Simulation summary

SiGe oxide etching by OH⁻(aq) (cluster Ge(OH)F2-OSiH3, Ge-O bond broken), explicit solvation by 3 further H2O, 1 mol dm⁻³ etchant, by an associative mechanism | PBE0-D3(BJ)/SMD//B3LYP-D4 (remark: this method missed its lab check) | relative Gibbs energy of intermediate 3 (adduct, 25 °C, separated reactants = 0) -60.7 kJ/mol | free energy of TS4 (2 hydrogen transfers) relative to the isolated reactants at 25 °C -32.7 kJ/mol | ΔG_IM4 relative to the sum of the isolated reactants (adduct, T = 25 °C) -46.8 kJ/mol | free energy of TS5 (Ge-O bond breaking) at 25 °C with respect to the separated reactants -45.6 kJ/mol | relative Gibbs energy of the post-reaction complex (25 °C, separated reactants as zero) -82.4 kJ/mol
aqueous reaction of HF2⁻ and NH4⁺ with Si(NHSiH3)F2-NHSiH3 (a model cluster for Si3N4) that breaks the Si–N bond, associative reaction path, 1 M etchant as a preformed complex, 3 added explicit waters | ωB97M-V/C-PCM//B3LYP-D4 (remark: this method missed its lab check) | relative Gibbs energy of intermediate 3 (adduct, 25 °C, separated reactants = 0) -28.9 kJ/mol | ΔG_IM4 relative to the sum of the isolated reactants (adduct, T = 25 °C) -24.8 kJ/mol | Gibbs free energy of the fourth transition state (Si-N bond cleavage) relative to the separated reactants at 25 °C -10.9 kJ/mol | relative Gibbs energy of the post-reaction complex (25 °C, separated reactants as zero) -43.3 kJ/mol
cleavage of the Si–O bond by the oxygen atom of NH2OH in a SiF3-OSiH3 cluster representing SiO2 in water, explicit solvation by 3 further H2O, 1 mol dm⁻³ etchant, by an associative mechanism | LC-ωPBE-D3(BJ)/SMD//B3LYP-D4 (remark: this method missed its lab check) | relative Gibbs energy of intermediate 3 (adduct, 25 °C, separated reactants = 0) -16.7 kJ/mol | ΔG_IM4 relative to the sum of the isolated reactants (adduct, T = 25 °C) 13.0 kJ/mol | G_rel of the 5th intermediate (adduct, T = 25 °C, referenced to separated reactants) 5.4 kJ/mol | Gibbs free energy of TS6 (Si-O bond cleavage) relative to the separated reactants at 25 °C 16.8 kJ/mol | relative Gibbs energy of the post-reaction complex (25 °C, separated reactants as zero) -11.2 kJ/mol
H2F3⁻-mediated Si–N bond scission in the SiCN model cluster Si(CH3)2(NH2)-NHSiH3 in water, explicit solvation by 3 further H2O, 1 mol dm⁻³ etchant, by an associative mechanism | PBE0-D3(BJ)/SMD//B3LYP-D4 (remark: this method missed its lab check) | relative Gibbs energy of intermediate 3 (adduct, 25 °C, separated reactants = 0) 0.5 kJ/mol | relative Gibbs energy of the post-reaction complex (25 °C, separated reactants as zero) -48.5 kJ/mol
aqueous Si–N bond breaking in SiF3–N(SiH3)2 (model cluster for silicon nitride) by H2O2 without breaking H2O2's O–O bond, explicit solvation by 3 further H2O, 1 mol dm⁻³ etchant, by an associative mechanism | PBE0-D3(BJ)/SMD//B3LYP-D4 (remark: this method missed its lab check) | relative Gibbs energy of intermediate 3 (adduct, 25 °C, separated reactants = 0) 13.4 kJ/mol | G_rel (TS4, Si-O formation, 25 °C, zero at separated reactants) 42.7 kJ/mol | ΔG_IM4 relative to the sum of the isolated reactants (adduct, T = 25 °C) 32.8 kJ/mol | free energy ΔG of the fifth activated complex (3 hydrogen transfers) relative to the separate reactants at 25 °C 36.5 kJ/mol | G_rel of the 5th intermediate (adduct, T = 25 °C, referenced to separated reactants) 21.5 kJ/mol | Gibbs energy of the sixth transition state relative to the separated reactants (Si-N breaks and H transfer, 25 °C) 42.6 kJ/mol
aqueous cleavage of the Si-O bond of SiF3-OAl(OH)3⁻ (a cluster model of a silicate of Al) by water (helped by H3PO4), explicit solvation by 3 further H2O, 1 mol dm⁻³ etchant, by an associative mechanism | ωB97M-V/SMD//B3LYP-D4 (remark: this method missed its lab check; includes the metal's uptake of water; the metal may hold too few waters; forms with a further bridge, which can be much lower, were left out) | relative Gibbs energy of intermediate 3 (adduct, 25 °C, separated reactants = 0) -2.1 kJ/mol | ΔG_IM4 relative to the sum of the isolated reactants (adduct, T = 25 °C) 1.7 kJ/mol | relative Gibbs energy of the post-reaction complex (25 °C, separated reactants as zero) 3.5 kJ/mol
Sc-O cleavage reaction in the wet etch of Sc silicate by aqueous HF2⁻ (model cluster Sc(OH)2(H2O)-OSi(OH)3), pathway with the entering group first bound to the metal, at 1 M etchant with 3 more explicit waters | ωB97M-V/SMD//B3LYP-D4 (remark: this method missed its lab check; includes the metal's uptake of water; the metal may hold too few waters; forms with a further bridge, which can be much lower, were left out) | Gibbs free energy at 25 °C of the 3rd intermediate (bond uncleaved, newly coordinated non-aqua ligand on the metal) minus that of the isolated reactants -93.2 kJ/mol | Gibbs free energy of the fourth transition state (Sc-O bond cleavage) relative to the separated reactants at 25 °C -70.0 kJ/mol | relative Gibbs energy of the post-reaction complex (25 °C, separated reactants as zero) -96.9 kJ/mol
aqueous-phase reaction of H2O2 with the zirconium silicate model cluster Zr(OH)3–OSi(OH)3 that breaks the Zr–O bond but preserves the O–O bond, pathway with the entering group first bound to the metal, at 1 M etchant with 3 more explicit waters | PBE0-D3(BJ)/SMD//B3LYP-D4 (remark: this method missed its lab check; includes the metal's uptake of water; the metal may hold too few waters; forms with a further bridge, which can be much lower, were left out) | Gibbs free energy at 25 °C of the 3rd intermediate (bond uncleaved, newly coordinated non-aqua ligand on the metal) minus that of the isolated reactants -47.1 kJ/mol | free energy of TS4 (2 hydrogen transfers) relative to the isolated reactants at 25 °C -11.5 kJ/mol | Gibbs energy of the fourth intermediate relative to the separated reactants, with the bond whole and a new group other than water on the metal, 25 °C -14.4 kJ/mol | free energy of TS5 (Zr-O bond breaking) at 25 °C with respect to the separated reactants -0.6 kJ/mol | relative Gibbs energy of the post-reaction complex (25 °C, separated reactants as zero) -15.9 kJ/mol
the aqueous cleavage of the Si-N bond of Si(NH2)2-NH in the ring Si(NH2)2NH(SiH2NH)3 (a cluster model of silicon nitride) by HF with H3O⁺, 3 further explicit waters, etchant at 1 mol/L, its parts already together, associative path | PBE0-D3(BJ)/SMD//B3LYP-D4 (remark: this method missed its lab check) | relative Gibbs energy of intermediate 3 (adduct, 25 °C, separated reactants = 0) -78.4 kJ/mol | G_rel (TS4, Si-F formation, 25 °C, zero at separated reactants) -34.8 kJ/mol | ΔG_IM4 relative to the sum of the isolated reactants (adduct, T = 25 °C) -117.5 kJ/mol | free energy of TS5 (Si-N bond breaking) at 25 °C with respect to the separated reactants -75.3 kJ/mol | relative Gibbs energy of the post-reaction complex (25 °C, separated reactants as zero) -136.2 kJ/mol
the aqueous cleavage of the Si-O bond of Si(OH)F2-OSi(OH)3 (a cluster model of SiO2) by two HF, 3 further explicit waters, etchant at 1 mol/L, its parts already together, associative path | ωB97M-V/C-PCM//B3LYP-D4 (remark: this method missed its lab check) | relative Gibbs energy of intermediate 3 (adduct, 25 °C, separated reactants = 0) 6.6 kJ/mol | ΔG_IM4 relative to the sum of the isolated reactants (adduct, T = 25 °C) -8.7 kJ/mol | free energy of TS5 (Si-O bond breaking) at 25 °C with respect to the separated reactants 11.3 kJ/mol | relative Gibbs energy of the post-reaction complex (25 °C, separated reactants as zero) 6.4 kJ/mol
attack of aqueous F⁻, accompanied by NH4⁺, on SiO2 (modeled by the Si(OH)F2-OSi(OH)3 cluster) with rupture of the Si–O bond, associative reaction path, 1 M etchant as a preformed complex, 3 added explicit waters | r2SCAN-D4/SMD//B3LYP-D4 (remark: this method missed its lab check) | relative Gibbs energy of intermediate 3 (adduct, 25 °C, separated reactants = 0) 21.5 kJ/mol | relative Gibbs energy of the post-reaction complex (25 °C, separated reactants as zero) -20.8 kJ/mol
HF-mediated Si–O bond scission in aqueous SiF3-OGa(OH)2(H2O) (a molecular model of gallium silicate), explicit solvation by 3 further H2O, 1 mol dm⁻³ etchant, by an associative mechanism | ωB97M-V/SMD//B3LYP-D4 (remark: this method missed its lab check; includes the metal's uptake of water; the metal may hold too few waters; forms with a further bridge, which can be much lower, were left out) | relative Gibbs energy of intermediate 3 (adduct, 25 °C, separated reactants = 0) -29.9 kJ/mol | ΔG_IM4 relative to the sum of the isolated reactants (adduct, T = 25 °C) -31.1 kJ/mol | free energy of TS5 (Si-O bond breaking) at 25 °C with respect to the separated reactants 3.3 kJ/mol | relative Gibbs energy of the post-reaction complex (25 °C, separated reactants as zero) -13.2 kJ/mol
O–O-preserving pathway for Hf–N cleavage by H2O2(aq) in a Hf(OH)3-NH2 cluster representing the oxidized surface of hafnium nitride, pathway with the entering group first bound to the metal, at 1 M etchant with 3 more explicit waters | PBE0-D3(BJ)/SMD//B3LYP-D4 (remark: this method missed its lab check; includes the metal's uptake of water; the metal may hold too few waters) | Gibbs free energy at 25 °C of the 3rd intermediate (bond uncleaved, newly coordinated non-aqua ligand on the metal) minus that of the isolated reactants -118.8 kJ/mol | Gibbs free energy of the fourth transition state (Hf-N bond cleavage) relative to the separated reactants at 25 °C -71.2 kJ/mol | relative Gibbs energy of the post-reaction complex (25 °C, separated reactants as zero) -99.9 kJ/mol
aqueous-phase reaction of HF2⁻ with Si(SiH3)(OH)2-SiH3 (Si cluster model) that breaks the Si-Si bond, explicit solvation by 4 further H2O, 1 mol dm⁻³ etchant, by an associative mechanism | ωB97M-V/SMD//B3LYP-D4 (remark: this method missed its lab check) | Gibbs free energy of intermediate 3 (bond cleaved, new group on the central atom) relative to the separated reactants at 25 °C 30.8 kJ/mol | relative Gibbs energy of the post-reaction complex (25 °C, separated reactants as zero) -105.2 kJ/mol